DFT results

Compound, System, Method, Offset ΔQ of the potential energy curve minima for charge states 0 and -1 [amu^½ Å], Maximum ionic displacement between the 0 and -1 charge states [Å]
baddeleyite-type HfO₂, "W_Hf defect, net spin 2 μB at charge 0 and 3 μB at charge -1", HISS, 3.67, 0.33